Calculated properties

Within GGA-PBEsol, a neutral oxygen-site vacancy (V_O) (site 3 of 5) in silicon dioxide (space group C2) (supercell of 24 atoms, under silicon-rich conditions) is found to have a defect formation energy of 1.4 eV.
A neutral carbon-site vacancy (V_C) (site 4 of 4) in ordered Sn2.5Ge0.5C2 (space group Cm) (vs. pure elements, 30 atoms/cell) was studied in PET-MAD-S 1.6 (machine-learned potential) (remark: doubtful: it includes the strain energy of another functional's geometry), where its defect formation energy equals 0.1 eV.
Neutral sulfur on the zirconium site (S_Zr) in a sheet of zirconium(IV) sulfide (supercell of 36 atoms, under zirconium-rich conditions) was studied in MACE-MPA-0 (machine-learned potential), where its defect formation energy equals 8.6 eV.
A neutral Al vacancy in Ru3RhAl4 (space group Im-3m) (32-atom cell, from the pure elements) was studied in rSCAN (remark: doubtful), where its defect formation energy equals 4.5 eV.
Neutral interstitial selenium (Se_i) in Al6Se5S (space group Cm) (vs. pure elements, 36 atoms/cell) was studied in DFT-LDA (remark: doubtful: it includes the strain energy of another functional's geometry), where its defect formation energy equals -0.6 eV.
Neutral copper on the tin site (Cu_Sn) in intermetallic Cu3Sn (space group P63/mmc) (supercell of 24 atoms, under copper-rich conditions) was studied in GGA-PBEsol, where its defect formation energy equals 0.4 eV.
A neutral sodium-site vacancy (V_Na) in Na2CaOF2 (space group P4/mmm) (vs. pure elements, 24 atoms/cell) was studied in GGA-PBE, where its defect formation energy equals 3.0 eV.
A neutral Cu vacancy in Ag3CuI4 (space group P-43m) (32-atom cell, from the pure elements) was studied in vdW-DF-C09 (remark: doubtful: it includes the strain energy of another functional's geometry), where its defect formation energy equals -0.2 eV.
Within GGA-PBEsol, a neutral As vacancy (site 3 of 4) in In2Al3As4Sb (space group R3m) (30-atom cell, from the pure elements) is found to have a defect formation energy of 2.6 eV.
Within GGA-PBEsol, neutral lithium in an interstitial position (Li_i) in gamma-magnesium hydride (space group Pbcn) (supercell of 24 atoms, under hydrogen-rich conditions) (remark: doubtful: it includes the strain energy of another functional's geometry) is found to have a defect formation energy of 1.3 eV.
Within MACE-MPA-0 (machine-learned potential), a neutral oxygen-site vacancy (V_O) (site 3 of 8) in ordered Mg0.125Zn0.875O (space group Pm) (vs. pure elements, 32 atoms/cell) is found to have a defect formation energy of 4.3 eV.
Within PET-MAD-S 1.6 (machine-learned potential), a neutral germanium-site vacancy (V_Ge) (4-fold site) in γ-germanium(IV) nitride (space group Fd-3m) (supercell of 28 atoms, under nitrogen-rich conditions) is found to have a defect formation energy of 8.2 eV.
Neutral oxygen in an interstitial position (O_i) in TiSiC2 (space group R3m) (vs. pure elements, 28 atoms/cell) was studied in MACE-MPA-0 (machine-learned potential), where its defect formation energy equals -1.5 eV.
Within GGA-PBEsol, a neutral Cd-on-Hg antisite in CdHgZnS3 (space group P3m1) (24-atom cell, from the pure elements) (remark: doubtful: it includes the strain energy of another functional's geometry) is found to have a defect formation energy of -0.9 eV.
Within PET-OMat-S (machine-learned potential), a neutral Al vacancy (next to 3 As and 1 P) in Al3AsP2 (space group P3m1) (24-atom cell, from the pure elements) is found to have a defect formation energy of 4.0 eV.
A neutral oxygen-site vacancy (V_O) (next to 2 Nb) in zirconium niobium oxide (ZrNbO4) (space group P-4m2) (vs. pure elements, 24 atoms/cell) was studied in MACE-MPA-0 (machine-learned potential), where its defect formation energy equals 4.8 eV.
Within r²SCAN, neutral boron in an interstitial position (B_i) in molybdenum mononitride (space group P63/mmc) (supercell of 32 atoms, under nitrogen-rich conditions) is found to have a defect formation energy of 3.4 eV.
A neutral selenium-site vacancy (V_Se) in SrTiO2Se (space group P4mm) (vs. pure elements, 30 atoms/cell) was studied in GGA-PBEsol, where its defect formation energy equals 3.1 eV.
A neutral N vacancy in rock-salt HfN (space group Fm-3m) (32-atom cell, N-rich) was studied in r²SCAN (remark: doubtful), where its defect formation energy equals 3.5 eV.
Within PBE+D3(BJ), neutral boron on the phosphorus site (B_P) in zinc-blende boron phosphide (space group F-43m) (supercell of 54 atoms, under phosphorus-rich conditions) (remark: doubtful: it includes the strain energy of another functional's geometry) is found to have a defect formation energy of 4.7 eV.
Neutral nickel on the selenium site (Ni_Se) in hexagonal nickel(II) selenide (space group P63/mmc) (supercell of 32 atoms, under nickel-rich conditions) was studied in SevenNet-0 (machine-learned potential), where its defect formation energy equals 1.1 eV.
A neutral In vacancy (site 3 of 3) in In3Ga2AlAs6 (space group P3m1) (36-atom cell, from the pure elements) was studied in MACE-MPA-0 (machine-learned potential), where its defect formation energy equals 2.4 eV.
A neutral Ti vacancy in ZrTiN2 (space group R-3m) (32-atom cell, from the pure elements) was studied in r²SCAN, where its defect formation energy equals 3.5 eV.
A neutral Al vacancy (site 2 of 2) in InGaAlN3 (space group P3m1) (36-atom cell, from the pure elements) was studied in GGA-PBE, where its defect formation energy equals 8.0 eV.
A neutral arsenic-site vacancy (V_As) (site 4 of 5) in ordered In0.4Al0.6As (space group Cm) (vs. pure elements, 30 atoms/cell) was studied in r²SCAN (remark: doubtful), where its defect formation energy equals 2.4 eV.
Within GGA-PBE, a neutral indium-site vacancy (V_In) (site 1 of 2) in yttrium indium gallium oxide (YIn2GaO6) (space group R3) (vs. pure elements, 40 atoms/cell) is found to have a defect formation energy of 8.1 eV.
A neutral platinum-site vacancy (V_Pt) in C15 CaPt2 (space group Fd-3m) (supercell of 24 atoms, under calcium-rich conditions) was studied in PET-MAD-S 1.6 (machine-learned potential), where its defect formation energy equals 0.9 eV.
Within PBE+D3, a neutral In vacancy (site 4 of 4) in In5Ga3N8 (space group P-4) (32-atom cell, from the pure elements) (remark: doubtful: it includes the strain energy of another functional's geometry) is found to have a defect formation energy of 5.5 eV.
Neutral selenium on the tellurium site (Se_Te) (next to 1 Se and 1 Te) in TeSe (space group P2) (supercell of 24 atoms, under selenium-rich conditions) was studied in r2SCAN+D4 (remark: doubtful: it includes the strain energy of another functional's geometry), where its defect formation energy equals 0.0 eV.
Within GGA-PBEsol, a neutral Se vacancy in a sheet of WSeTe (36-atom cell, from the pure elements) is found to have a defect formation energy of 3.0 eV.
A neutral Si vacancy (next to 4 Ge) in SnSi2CGe2 (space group P3m1) (24-atom cell, from the pure elements) was studied in GGA-PBEsol, where its defect formation energy equals 2.0 eV.
A neutral Ti vacancy in tetragonal BaTiO3 (space group P4mm) (40-atom cell, from the pure elements) was studied in GGA-PBEsol, where its defect formation energy equals 14.5 eV.